[r²SCAN+rVV10 with HSE06 band edges] hafnium disulfide (HfS2) (P6_3/mmc, no. 194), S-site Cl, growth conditions most conducive to defect formation: midgap formation energy = -0.35 eV
[r²SCAN with HSE06 band edges] AlBeLa3S7 (P6_3, no. 173), Al-site Si, growth conditions most conducive to defect formation (remark: further charges may be stable): formation energy in the +1 charge state with the Fermi level at the valence band maximum = -0.22 eV, formation energy in the 0 charge state with the Fermi level at the valence band maximum = 1.52 eV, formation energy in the -1 charge state with the Fermi level at the valence band maximum = 3.26 eV
[r²SCAN+rVV10] (100)-oriented AlBa3O surface (Pm-3m, no. 221), top layer Ba2O, then BaAl: workfunction = 2.52 eV
[r2SCAN] Sn7Ir5 (I4mm, no. 107), neutral vacant Ir site, 8d site (0.24, 0, 0.32), Ir-rich conditions: energy of formation = 1.20 eV
[HSE06] Cu2CdSnTe3S (Cm), Cu vacancy: charge-state transition level (0/−) referenced to the VBM = 0.03 eV, charge-state transition level (0/−) under the CBM = 0.69 eV
[r2SCAN] BaCa2(CO3)2F2 (Cmcm), self-trapped hole: energy gain of the trapped state over the delocalized state = 0.97 eV, level energy relative to the VBM (E − E_VBM) = 2.29 eV, energy cost of the lattice distortion = 1.32 eV, activation energy for hopping = 0.25 eV
[r²SCAN with HSE06 band edges] ScCuSrS3 (Cmcm, no. 63), Sr-site Li, growth conditions most conducive to defect formation: formation energy in the 0 charge state with the Fermi level at the valence band maximum = 1.04 eV, formation energy in the -1 charge state with the Fermi level at the valence band maximum = 1.07 eV
[r2SCAN] (110)-oriented Ge2O3F2 surface (P-1, no. 2), top layer a half-occupied layer of F, then GeF: direction-averaged surface stress (tensile positive) = -2.6 N/m
[r2SCAN] lanthanum(III) molybdate (La2Mo3O12) (C2/c, no. 15), (010)-oriented surface, top layer 4 O, then 2 O: direction-averaged surface stress (tensile positive) = 0.9 N/m
[HSE06] (011)-oriented Sc3SbO7 surface (C222_1, no. 20), top layer 3 O, then O, from the bulk band edges: E_vac − E_VBM = 7.88 eV
[r2SCAN] (100)-oriented B19 PtMo surface, top layer PtMo, then PtMo: γ_surf = 2.50 J/m²
[r2SCAN] YMg0.5Au0.5 (Pm-3m, no. 221), random mixed crystal: ΔE_mix = 5.8 meV per atom, interaction parameter Ω = 0.046 eV per shared site, calculated density = 6.63 g/cm^3, excess volume relative to Vegard's law = -1.4 %
[HSE06] zinc-blende AlAs (F-43m), O on As's site next to interstitial H: binding energy of the complex ((O(As)-H(i))[2+] from O(As)[+] + H(i)[+], energy cost of separating the pair) = 0.19 eV, binding energy of the complex ((O(As)-H(i))[0] from O(As)[+] + H(i)[−], energy cost of separating the pair) = 1.84 eV
[r2SCAN] (0001)-oriented In4PdRh3 surface (R-3m, no. 166), top layer Pd, then In: workfunction = 4.53 eV
[r2SCAN] (021)-oriented VCaO3 surface (C2/m, no. 12), top layer 2 O, then O: direction-averaged surface stress (tensile positive) = -1.7 N/m
[r²SCAN with HSE06 band edges] U3CdNa4N8 (R-3m, no. 166), Cd on the U site (remark: further charges may be stable): no. of unpaired electrons for defect charge -3 = 1, no. of unpaired electrons for defect charge -4 = 0.00
[r2SCAN] rhodium monohydride (RhH) (Fm-3m, no. 225), (110)-oriented surface, top layer RhH, then RhH: local magnetic moment of the topmost Rh atoms = 0.57 Bohr magnetons
[HSE06] aluminum nitride (AlN), complex formed by N-site S and a vacant N site: binding energy of the complex (EF = Ev + Eg/2, energy cost of separating the pair) = -0.35 eV, binding energy of the complex (n-type limit, EF = Ec, energy cost of separating the pair) = 1.69 eV, binding energy of the complex (neutral defects, energy cost of separating the pair) = 1.74 eV
[r²SCAN+U] Ni2Si0.375Ge0.625O4 (Fd-3m, no. 227), random mixed crystal: formation enthalpy = -1.76 eV atom⁻¹
[r²SCAN+rVV10] MoO3 (Pc), (010) surface, ending in O over half a plane of O and O: out-of-plane displacement of outer oxygen atoms (positive away from the slab centre) = -0.31 Å
[r2SCAN] SrGa2Si2O8 (P21/c), (102) surface, ending in GaO2 over Ga, from the bulk band edges: electron affinity (EA) = 2.88 eV
[r²SCAN with HSE06 band edges] ordered Cd0.5Zn0.5O (Pna2_1, no. 33), Cd on the Zn site, growth conditions most conducive to defect formation: midgap formation energy = 0.43 eV
[r2SCAN] β-gallium oxide (C2/m, no. 12), complex formed by O-site N and Ga-site Zr (remark: N_O–Zr_Ga(+5) may not be converged; the host may rearrange around N_O–Zr_Ga(+5)): metastable charge-state transition level (5+/4+) referenced to the VBM = -0.19 eV
[r²SCAN with HSE06 band edges] perovskite lanthanum indate, vacant O site, Wyckoff position 4c at (0.46, 0.25, 0.61), growth conditions giving the defect its lowest formation energy (remark: further charges may be stable): midgap formation energy = 0.67 eV
[r²SCAN+rVV10 with HSE06 band edges] BeK4P2 (R-3m, no. 166), Be-site Al, growth conditions most conducive to defect formation: formation energy in the +1 charge state with the Fermi level at the valence band maximum = -0.09 eV
[HSE06] corundum (alumina), complex formed by O-site Cl and O-site F (remark: a lower state of Cl_O–F_O(+3) may be missing; shallow levels aren't counted): most positive stable charge state = 3 e
[HSE06] (010)-oriented antiferroelectric potassium cyanide surface, top layer KCN, then KCN, from the bulk band edges: electron affinity (EA) = 0.40 eV
[r2SCAN] sodium orthothioborate (Na3BS3) (C2/c, no. 15), (001)-oriented surface, top layer a half-occupied layer of Na, then BS3, from the bulk band edges: electron affinity (EA) = 1.03 eV
[r²SCAN+U] (100)-oriented VTi2O5 surface (C2/c, no. 15), top layer a half-occupied layer of VO, then O: γ_surf = 1.39 J/m²
[HSE06] cubic Y2O3 (Ia-3), Si on Y's site next to a vacancy of Y (remark: Si_Y–v_Y(+2) can rearrange into a lower defect; the host may rearrange around Si_Y–v_Y(+2); a lower state of Si_Y–v_Y(+2) may be missing; the host may rearrange around v_Y(+2); a lower state of v_Y(+2) may be missing): binding energy of the complex (Fermi level at the host's own trapped hole's level, energy cost of separating the pair) = 0.13 eV
[HSE06] NaYPO4F (C2/m, no. 12), Na-site Mg: charge-state transition level (+/0) referenced to the VBM = 6.39 eV, charge-state transition level (+/0) under the CBM = 1.13 eV, charge-state transition level (0/−) referenced to the VBM = 6.63 eV, charge-state transition level (0/−) under the CBM = 0.89 eV
[r2SCAN] (101)-oriented BaSi2-type barium digermanide surface, top layer 2 Ge, then Ba: out-of-plane displacement of outer germanium atoms (positive away from the slab centre) = 0.01 Å